Crystal & Symmetry & System & Theory & Remark & Result \\
\hline
orthorhombic IrSi & - & r2SCAN cell and atomic positions, with c > a > b & r²SCAN+SOC & the lattice has imaginary phonons at 295 K in one or more functionals & areal ballistic conductance for transport normal to the (001) plane 0.304 ×10¹⁵ S/m²; areal ballistic conductance for transport normal to the (100) plane 0.186 ×10¹⁵ S/m²; areal ballistic conductance for transport normal to the (010) plane 0.681 ×10¹⁵ S/m²; areal ballistic conductance for transport normal to the (110) plane 0.593 ×10¹⁵ S/m²; areal ballistic conductance for transport normal to the (101) plane 0.242 ×10¹⁵ S/m²; areal ballistic conductance for transport normal to the (011) plane 0.630 ×10¹⁵ S/m² \\
B20 RhGe & - & cell and coordinates from the r²SCAN meta-GGA & PBEsol & - & areal ballistic conductance for transport normal to the (001) plane 0.128 ×10¹⁵ S/m²; areal ballistic conductance for transport normal to the (110) plane 0.125 ×10¹⁵ S/m²; areal ballistic conductance for transport normal to the (111) plane 0.127 ×10¹⁵ S/m² \\
L10 CuAu & P4/mmm & r2SCAN structure & r2SCAN & the lattice has imaginary phonons at 295 K in one or more functionals & areal ballistic conductance for transport normal to the (001) plane 0.875 ×10¹⁵ S/m²; areal ballistic conductance for transport normal to the (100) plane 0.997 ×10¹⁵ S/m²; areal ballistic conductance for transport normal to the (110) plane 0.943 ×10¹⁵ S/m²; areal ballistic conductance for transport normal to the (101) plane 0.916 ×10¹⁵ S/m²; areal ballistic conductance for transport normal to the (111) plane 0.963 ×10¹⁵ S/m² \\
FeB-type TiB & - & structure optimized with r2SCAN, axes chosen so that a > c > b & r2SCAN & - & areal ballistic conductance for transport normal to the (001) plane 0.557 ×10¹⁵ S/m²; areal ballistic conductance for transport normal to the (100) plane 0.510 ×10¹⁵ S/m²; areal ballistic conductance for transport normal to the (010) plane 1.02 ×10¹⁵ S/m²; areal ballistic conductance for transport normal to the (110) plane 0.941 ×10¹⁵ S/m²; areal ballistic conductance for transport normal to the (101) plane 0.532 ×10¹⁵ S/m²; areal ballistic conductance for transport normal to the (011) plane 0.896 ×10¹⁵ S/m² \\
tetragonal Pd$_{5}$AlI$_{2}$ & I4/mmm, no. 139 & cell and coordinates from the r²SCAN meta-GGA & r2SCAN & without dispersion, so weakly bound layers or chains may lie too far apart & areal ballistic conductance for transport normal to the (001) plane 0.0634 ×10¹⁵ S/m²; areal ballistic conductance for transport normal to the (100) plane 0.190 ×10¹⁵ S/m²; areal ballistic conductance for transport normal to the (110) plane 0.237 ×10¹⁵ S/m²; areal ballistic conductance for transport normal to the (101) plane 0.187 ×10¹⁵ S/m²; areal ballistic conductance for transport normal to the (111) plane 0.234 ×10¹⁵ S/m² \\
Lu5Au2Te2 & Cmce & r2SCAN structure, axes b < c < a & HSE06 & without dispersion, so weakly bound layers or chains may lie too far apart & areal ballistic conductance for transport normal to the (001) plane 0.245 ×10¹⁵ S/m²; areal ballistic conductance for transport normal to the (100) plane 0.101 ×10¹⁵ S/m²; areal ballistic conductance for transport normal to the (010) plane 0.216 ×10¹⁵ S/m²; areal ballistic conductance for transport normal to the (110) plane 0.199 ×10¹⁵ S/m²; areal ballistic conductance for transport normal to the (101) plane 0.224 ×10¹⁵ S/m²; areal ballistic conductance for transport normal to the (011) plane 0.221 ×10¹⁵ S/m² \\
ZrB12 & Fm-3m & r2SCAN structure & r2SCAN & - & areal ballistic conductance for transport normal to the (001) plane 0.505 ×10¹⁵ S/m²; areal ballistic conductance for transport normal to the (110) plane 0.578 ×10¹⁵ S/m²; areal ballistic conductance for transport normal to the (111) plane 0.598 ×10¹⁵ S/m² \\
rock salt YTe & Fm$\bar{3}$m, no. 225 & cell and coordinates from the r²SCAN meta-GGA & r2SCAN & without dispersion, so weakly bound layers or chains may lie too far apart; the lattice has imaginary phonons at 295 K in one or more functionals & areal ballistic conductance for transport normal to the (001) plane 0.562 ×10¹⁵ S/m²; areal ballistic conductance for transport normal to the (110) plane 0.627 ×10¹⁵ S/m²; areal ballistic conductance for transport normal to the (111) plane 0.656 ×10¹⁵ S/m² \\
hexagonal Zr$_{2}$NiP$_{2}$ & P6$_{3}$/mmc, no. 194 & cell and coordinates from the r²SCAN meta-GGA & LAK & - & areal ballistic conductance for transport normal to the (0001) plane 0.156 ×10¹⁵ S/m²; areal ballistic conductance for transport normal to the (10$\bar{1}$0) plane 0.175 ×10¹⁵ S/m²; areal ballistic conductance for transport normal to the (11$\bar{2}$0) plane 0.171 ×10¹⁵ S/m²; areal ballistic conductance for transport normal to the (10$\bar{1}$1) plane 0.174 ×10¹⁵ S/m² \\
beta-Ni3Sb & Fm-3m & r2SCAN structure & PBEsol & the lattice has imaginary phonons at 295 K in one or more functionals & areal ballistic conductance for transport normal to the (001) plane 1.14 ×10¹⁵ S/m²; areal ballistic conductance for transport normal to the (110) plane 1.08 ×10¹⁵ S/m²; areal ballistic conductance for transport normal to the (111) plane 1.10 ×10¹⁵ S/m² \\
orthorhombic SrPtIn & Pnma, no. 62 & r2SCAN cell and atomic positions, with c > a > b & r2SCAN & - & areal ballistic conductance for transport normal to the (001) plane 0.311 ×10¹⁵ S/m²; areal ballistic conductance for transport normal to the (100) plane 0.341 ×10¹⁵ S/m²; areal ballistic conductance for transport normal to the (010) plane 0.500 ×10¹⁵ S/m²; areal ballistic conductance for transport normal to the (110) plane 0.485 ×10¹⁵ S/m²; areal ballistic conductance for transport normal to the (101) plane 0.329 ×10¹⁵ S/m²; areal ballistic conductance for transport normal to the (011) plane 0.465 ×10¹⁵ S/m² \\
L12 TaRh$_{3}$ & Pm$\bar{3}$m, no. 221 & - & r²SCAN+SOC & not checked against measurements & areal ballistic conductance for transport normal to the (001) plane 0.756 ×10¹⁵ S/m²; areal ballistic conductance for transport normal to the (110) plane 0.727 ×10¹⁵ S/m²; areal ballistic conductance for transport normal to the (111) plane 0.741 ×10¹⁵ S/m²; mean ballistic G/A, averaged over all planes 0.741 ×10¹⁵ S/m² \\
hexagonal LiCo$_{6}$Ge$_{6}$ & P6/mmm, no. 191 & cell and coordinates from the r²SCAN meta-GGA & HSE06 & - & areal ballistic conductance for transport normal to the (0001) plane 0.836 ×10¹⁵ S/m²; areal ballistic conductance for transport normal to the (10$\bar{1}$0) plane 0.216 ×10¹⁵ S/m²; areal ballistic conductance for transport normal to the (11$\bar{2}$0) plane 0.218 ×10¹⁵ S/m²; areal ballistic conductance for transport normal to the (10$\bar{1}$1) plane 0.469 ×10¹⁵ S/m² \\
Nb$_{4}$AlC$_{3}$ MAX phase & - & cell and coordinates from the r²SCAN meta-GGA & PBEsol & - & areal ballistic conductance for transport normal to the (0001) plane 0.234 ×10¹⁵ S/m²; areal ballistic conductance for transport normal to the (10$\bar{1}$0) plane 0.369 ×10¹⁵ S/m²; areal ballistic conductance for transport normal to the (11$\bar{2}$0) plane 0.376 ×10¹⁵ S/m²; areal ballistic conductance for transport normal to the (10$\bar{1}$1) plane 0.369 ×10¹⁵ S/m² \\
hexagonal LuOs$_{2}$ & P6$_{3}$/mmc, no. 194 & cell and coordinates from the r²SCAN meta-GGA & r2SCAN & - & areal ballistic conductance for transport normal to the (0001) plane 0.926 ×10¹⁵ S/m²; areal ballistic conductance for transport normal to the (10$\bar{1}$0) plane 0.513 ×10¹⁵ S/m²; areal ballistic conductance for transport normal to the (11$\bar{2}$0) plane 0.523 ×10¹⁵ S/m²; areal ballistic conductance for transport normal to the (10$\bar{1}$1) plane 0.682 ×10¹⁵ S/m² \\
orthorhombic TiIrGe & Pnma, no. 62 & r2SCAN cell and atomic positions, with c > a > b & r²SCAN+SOC & - & areal ballistic conductance for transport normal to the (001) plane 0.476 ×10¹⁵ S/m²; areal ballistic conductance for transport normal to the (100) plane 0.341 ×10¹⁵ S/m²; areal ballistic conductance for transport normal to the (010) plane 0.383 ×10¹⁵ S/m²; areal ballistic conductance for transport normal to the (110) plane 0.361 ×10¹⁵ S/m²; areal ballistic conductance for transport normal to the (101) plane 0.420 ×10¹⁵ S/m²; areal ballistic conductance for transport normal to the (011) plane 0.422 ×10¹⁵ S/m² \\
CsCl-type RuGa & - & - & HSE06 & not checked against measurements; this method has a lower state, which isn't used & areal ballistic conductance for transport normal to the (001) plane 1.15 ×10¹⁵ S/m²; areal ballistic conductance for transport normal to the (110) plane 1.22 ×10¹⁵ S/m²; areal ballistic conductance for transport normal to the (111) plane 1.25 ×10¹⁵ S/m²; mean ballistic G/A, averaged over all planes 1.21 ×10¹⁵ S/m² \\
B2 YTl & - & cell and coordinates from the r²SCAN meta-GGA & HSE06 & - & areal ballistic conductance for transport normal to the (001) plane 0.402 ×10¹⁵ S/m²; areal ballistic conductance for transport normal to the (110) plane 0.424 ×10¹⁵ S/m²; areal ballistic conductance for transport normal to the (111) plane 0.421 ×10¹⁵ S/m² \\
tetragonal CaCu$_{2}$Ge$_{2}$ & I4/mmm, no. 139 & cell and coordinates from the r²SCAN meta-GGA & r2SCAN & - & areal ballistic conductance for transport normal to the (001) plane 0.691 ×10¹⁵ S/m²; areal ballistic conductance for transport normal to the (100) plane 0.541 ×10¹⁵ S/m²; areal ballistic conductance for transport normal to the (110) plane 0.541 ×10¹⁵ S/m²; areal ballistic conductance for transport normal to the (101) plane 0.573 ×10¹⁵ S/m²; areal ballistic conductance for transport normal to the (111) plane 0.556 ×10¹⁵ S/m² \\
LuPdGa2 & Cmcm & r2SCAN structure, axes a < c < b & LAK & - & areal ballistic conductance for transport normal to the (111) plane 0.516 ×10¹⁵ S/m² \\
SrCd2 & Imma & r2SCAN structure, axes a < b < c & HSE06 & - & areal ballistic conductance for transport normal to the (001) plane 0.376 ×10¹⁵ S/m²; areal ballistic conductance for transport normal to the (100) plane 0.389 ×10¹⁵ S/m²; areal ballistic conductance for transport normal to the (010) plane 0.370 ×10¹⁵ S/m²; areal ballistic conductance for transport normal to the (110) plane 0.382 ×10¹⁵ S/m²; areal ballistic conductance for transport normal to the (101) plane 0.389 ×10¹⁵ S/m²; areal ballistic conductance for transport normal to the (011) plane 0.376 ×10¹⁵ S/m² \\
orthorhombic YNiAl$_{4}$ & Cmcm, no. 63 & DFT-r2SCAN optimised structure, a$_{0}$ < c$_{0}$ < b$_{0}$ & PBEsol & - & areal ballistic conductance for transport normal to the (001) plane 0.477 ×10¹⁵ S/m²; areal ballistic conductance for transport normal to the (100) plane 0.540 ×10¹⁵ S/m²; areal ballistic conductance for transport normal to the (010) plane 0.310 ×10¹⁵ S/m²; areal ballistic conductance for transport normal to the (110) plane 0.527 ×10¹⁵ S/m²; areal ballistic conductance for transport normal to the (101) plane 0.528 ×10¹⁵ S/m²; areal ballistic conductance for transport normal to the (011) plane 0.450 ×10¹⁵ S/m² \\
orthorhombic Ni$_{3}$B & Pnma, no. 62 & r²SCAN meta-GGA geometry, axes labelled b, a, c from longest to shortest & PBEsol & - & areal ballistic conductance for transport normal to the (111) plane 0.711 ×10¹⁵ S/m² \\
hexagonal KHgAs & P6$_{3}$/mmc, no. 194 & cell and coordinates from the r²SCAN meta-GGA & r2SCAN & without dispersion, so weakly bound layers or chains may lie too far apart; its Fermi surface is small, so slight doping could change this greatly; it has a gap, or nearly one, in some functional, so may be no metal & areal ballistic conductance for transport normal to the (0001) plane 0.00365 ×10¹⁵ S/m²; areal ballistic conductance for transport normal to the (10$\bar{1}$0) plane 0.0207 ×10¹⁵ S/m²; areal ballistic conductance for transport normal to the (11$\bar{2}$0) plane 0.0207 ×10¹⁵ S/m²; areal ballistic conductance for transport normal to the (10$\bar{1}$1) plane 0.0193 ×10¹⁵ S/m² \\
cubic AuGa$_{2}$ & Fm$\bar{3}$m, no. 225 & - & RPBE & not checked against measurements & areal ballistic conductance for transport normal to the (001) plane 0.684 ×10¹⁵ S/m²; areal ballistic conductance for transport normal to the (110) plane 0.717 ×10¹⁵ S/m²; areal ballistic conductance for transport normal to the (111) plane 0.740 ×10¹⁵ S/m²; mean ballistic G/A, averaged over all planes 0.715 ×10¹⁵ S/m² \\
D0a MoNi$_{3}$ & - & DFT-r2SCAN optimised structure, a$_{0}$ < c$_{0}$ < b$_{0}$ & LAK & - & areal ballistic conductance for transport normal to the (111) plane 0.687 ×10¹⁵ S/m² \\
orthorhombic LaRh & Cmcm, no. 63 & DFT-r2SCAN optimised structure, a$_{0}$ < c$_{0}$ < b$_{0}$ & PBEsol & - & areal ballistic conductance for transport normal to the (111) plane 0.301 ×10¹⁵ S/m² \\
β-LiPb & - & - & HSE06 & not checked against measurements; the lattice has imaginary phonons at 295 K in one or more functionals & areal ballistic conductance for transport normal to the (001) plane 0.784 ×10¹⁵ S/m²; areal ballistic conductance for transport normal to the (110) plane 0.901 ×10¹⁵ S/m²; areal ballistic conductance for transport normal to the (111) plane 0.986 ×10¹⁵ S/m²; mean ballistic G/A, averaged over all planes 0.893 ×10¹⁵ S/m² \\
trigonal LiTi$_{3}$S$_{6}$ & P$\bar{3}$m1, no. 164 & cell and coordinates from the r²SCAN meta-GGA & r2SCAN & without dispersion, so weakly bound layers or chains may lie too far apart & areal ballistic conductance for transport normal to the (0001) plane 0.0428 ×10¹⁵ S/m²; areal ballistic conductance for transport normal to the (10$\bar{1}$0) plane 0.310 ×10¹⁵ S/m²; areal ballistic conductance for transport normal to the (11$\bar{2}$0) plane 0.312 ×10¹⁵ S/m²; areal ballistic conductance for transport normal to the (10$\bar{1}$1) plane 0.305 ×10¹⁵ S/m² \\
MgZn2-type CaCd$_{2}$ & - & cell and coordinates from the r²SCAN meta-GGA & LAK & - & areal ballistic conductance for transport normal to the (0001) plane 0.347 ×10¹⁵ S/m²; areal ballistic conductance for transport normal to the (10$\bar{1}$0) plane 0.369 ×10¹⁵ S/m²; areal ballistic conductance for transport normal to the (11$\bar{2}$0) plane 0.386 ×10¹⁵ S/m²; areal ballistic conductance for transport normal to the (10$\bar{1}$1) plane 0.390 ×10¹⁵ S/m² \\
C14 ScRu$_{2}$ & - & - & r²SCAN+SOC & not checked against measurements & areal ballistic conductance for transport normal to the (0001) plane 0.893 ×10¹⁵ S/m²; areal ballistic conductance for transport normal to the (10$\bar{1}$0) plane 0.566 ×10¹⁵ S/m²; areal ballistic conductance for transport normal to the (11$\bar{2}$0) plane 0.583 ×10¹⁵ S/m²; areal ballistic conductance for transport normal to the (10$\bar{1}$1) plane 0.684 ×10¹⁵ S/m²; mean ballistic G/A, averaged over all planes 0.717 ×10¹⁵ S/m² \\
YCu2Si2 & I4/mmm & - & RPBE & not checked against measurements & areal ballistic conductance for transport normal to the (001) plane 0.468 ×10¹⁵ S/m²; areal ballistic conductance for transport normal to the (100) plane 0.444 ×10¹⁵ S/m²; areal ballistic conductance for transport normal to the (110) plane 0.424 ×10¹⁵ S/m²; areal ballistic conductance for transport normal to the (101) plane 0.452 ×10¹⁵ S/m²; areal ballistic conductance for transport normal to the (111) plane 0.429 ×10¹⁵ S/m²; mean ballistic G/A, averaged over all planes 0.455 ×10¹⁵ S/m² \\